{"compound": "tetragonal BaCoGa", "space_group": "P4/nmm", "method": "r2SCAN + SOC", "orbital moments (spins along c, Ba) [μB]": -0.002, "orbital moments (spins along a, Ba) [μB]": -0.004}
{"compound": "tetragonal Au₂Sr₅Zn", "space_group": "I4/mcm", "system": "197Au nuclear gamma resonance (NGR) spectrum", "method": "DFT-r2SCAN", "quadrupole splitting (Au) [mm/s]": -1.07, "field gradient Vzz (Au) [×10²¹ V/m²]": -10.1, "field gradient's asymmetry (Au)": 0.04}
{"compound": "orthorhombic CrO₄Ru", "space_group": "Cmmm", "method": "r2SCAN+U", "elastic constant (C66) [GPa]": 18.0}
{"compound": "Sr3AuGa3Ge2", "space_group": "P-62m", "method": "DFT-r2SCAN", "field gradient Vzz (Au) [×10²¹ V/m²]": -5.53, "field gradient's asymmetry (Au)": 0.00}
{"compound": "MgZn2O3", "space_group": "Cc", "method": "DFT-r2SCAN", "rms displacement along one axis at 298 K (Mg) [Å]": 0.080, "rms displacement along one axis at 298 K (Zn) [Å]": 0.084, "rms displacement along one axis at 298 K (O) [Å]": 0.082}
{"compound": "trigonal CeIIr", "space_group": "P3̄m1", "method": "r2SCAN+rVV10", "quadrupole coupling size (I) [MHz]": 45.9, "highest NQR line (I) [MHz]": 13.8}
{"compound": "ScPtGa5", "space_group": "P4/mmm", "method": "DFT-r2SCAN", "field gradient Vzz (Pt) [×10²¹ V/m²]": 4.24, "field gradient's asymmetry (Pt)": 0.00}
{"compound": "BaCa2LaIr", "space_group": "P4/mmm", "method": "DFT-r2SCAN", "field gradient Vzz (La) [×10²¹ V/m²]": -9.80, "quadrupole coupling size (La) [MHz]": 48.8, "highest NQR line (La) [MHz]": 10.5}
{"compound": "hexagonal AsCuSr", "space_group": "P6₃/mmc", "method": "GW (G0W0@HSE06)", "calculated band gap [eV]": 0.84}
{"compound": "rhombohedral CmAuAl₄Ge₂", "space_group": "R3̄m", "method": "DFT-r2SCAN", "field gradient Vzz (Au) [×10²¹ V/m²]": 6.59, "field gradient's asymmetry (Au)": 0.00, "quadrupole coupling size (Au) [MHz]": 87.2, "highest NQR line (Au) [MHz]": 43.6}
{"compound": "cubic CIn₂La₆", "space_group": "Fm3̄m", "method": "DFT-r2SCAN", "volume [Å³/atom]": 30.6}
{"compound": "hexagonal Au₂Ca", "space_group": "P6₃/mmc", "system": "197Au nuclear gamma resonance (NGR) spectrum", "method": "DFT-r2SCAN", "quadrupole splitting (Au) [mm/s]": 2.01, "field gradient Vzz (Au) [×10²¹ V/m²]": 18.9, "field gradient's asymmetry (Au)": 0.00}